First-principles data

Compound, Symmetry, System, measured, Functional, Remark, Result
neodymium disulfide, "P21/c, #14", -, NdS2 (tetragonal): density = 5.34 g/cm³, r2SCAN+rVV10, -, density 5.27 g/cm³; energy above competing phases -5 meV/atom
TaTmSi, "P4/nmm, #129", -, -, r2SCAN, -, shear modulus 62 GPa; Young's modulus 158 GPa
Ge2Te3, P-1, -, -, G0W0 with spin-orbit coupling, -, calculated band gap 1.49 eV
Hf2Y2O5S2, "I4/mmm, #139", -, -, r2SCAN, -, volume 16.4 Å³ per atom
MnO2, I4/m, -, -, Boltzmann equation in r2SCAN+U, -, "share of the lattice thermal conductivity that is tunnelling between modes at 300 K by the Boltzmann equation in r2SCAN+U 0.00 %; mean width of the phonons, as a share of their frequency, in r2SCAN+U at 300 K 0.4 %"
In5Rh6Ta, "Cmmm, #65", -, -, r2SCAN, -, bulk modulus 178 GPa
CdSr2Br6, "P21/c, #14", -, -, HSE06, -, calculated least direct gap 4.67 eV
scheelite hafnium germanate, -, -, -, derived from first-order quasi-harmonic phonons in HSE06 (with r2SCAN's k-mesh correction), -, mismatch between 5 × 10⁻⁶/K and the mean linear thermal expansion from 300 to 1000 K by HSE06 0.99 10⁻⁶/K
Mn8Ge, "Fmmm, #69", -, -, r2SCAN, -, net moment 0.00 μB per atom
SnZnLi2S4, "Pmn21, #31", -, -, r2SCAN, without LO-TO splitting, top optical phonon 403 cm⁻¹
SnAlCuS4, "Imma, #74", -, -, "AMSET without the carriers' screening of phonons (r2SCAN's bands fitted to HSE06's, with spin-orbit coupling)", -, share of polar phonons in the pure crystal's scattering of holes at 600 K 93 %; ratio of the best axis's peak power factor with holes at 600 K by AMSET to the worst axis's at that doping 1.1; peak power factor with holes at 600 K by AMSET along the best axis 31.1 μW/(cm K²); conductivity with 10¹⁹ holes per cm³ at 600 K by AMSET 13 S/cm; mobility with 10¹⁹ holes per cm³ at 600 K by AMSET 8 cm²/(V s)
Ir2Ra3O9, "R-3c, #167", -, -, HSE06, -, calculated least direct gap 2.37 eV; calculated band gap with spin-orbit coupling 2.16 eV
CdLaAsO, "P4/nmm, #129", "temperature: 300, bands: hse06, carriers: holes, doping: 19", -, "strained cells' levels (r2SCAN, without spin-orbit coupling)", -, holes' deformation potential 3.7 eV
strontium metavanadate, "Pnma, #62", -, -, r2SCAN, -, bulk modulus 84 GPa
BiSb3Te6, "R3m, #160", "temperature: 600, bands: hse06, carriers: electrons, doping: 19", -, r2SCAN's bands fitted to HSE06's (with spin-orbit coupling), -, "band gap of the bands used, in HSE06 with spin-orbit coupling 0.12 eV"
BiY3S6, "P21/m, #11", -, -, r2SCAN, -, energy of formation -1.89 eV per atom
Sn2Ni2Mg(100), "Pmmn, #59", NSP calculation, -, r2SCAN, -, work function 4.48 eV
VBi3O7(101), "P-1, #2", -, -, r2SCAN+rVV10, perhaps lowered by a distortion, surface energy 0.63 J/m²
Ag2Mg7, "P-3m1, #164", -, -, r2SCAN, -, "resistivity at 300 K of a square wire 8 nm wide in r2SCAN, with any correction for spin-orbit coupling 21.0 μΩ cm; Drude lifetime of the electrons at 300 K in r2SCAN, with any correction for spin-orbit coupling 15.8 fs; phonon-limited resistivity at 77 K by Ziman's formula 1.34 μΩ cm; plasma energy in r2SCAN, with any correction for spin-orbit coupling 6.41 eV; rise of the phonon-limited resistivity with temperature at 300 K in r2SCAN, with any correction for spin-orbit coupling 0.359 % per K; ratio of the highest to the lowest resistivity by direction in r2SCAN, with any correction for spin-orbit coupling 1.55"
Sr2BiVO6, Cmc21, -, -, r2SCAN+U, -, "electronic permittivity 3.64; lowest optical vibration 66 cm⁻¹; highest vibration at Γ, with the longitudinal shift 874 cm⁻¹; largest principal refractive index 2.01; largest principal Born charge of V 3.74 e"
PdScBC, "P4/nmm, #129", -, -, r2SCAN, -, net moment 0.00 μB per atom
Cd3ZnSe4, I-42m, (103) surface, -, r2SCAN, -, surface energy 0.53 J/m²
ZnMgSe2, "P-4m2, #115", -, -, r2SCAN, -, Fröhlich coupling α of the electrons 0.561; binding of the electrons' large polaron 19.7 meV; mass of the electrons' large polaron 0.189 mₑ; Fröhlich coupling α of the holes 1.35; binding of the holes' large polaron 47.6 meV; mass of the holes' large polaron 1.295 mₑ
ZrZn2In, P4/mmm, -, -, r2SCAN, -, net moment 0.00 μB per atom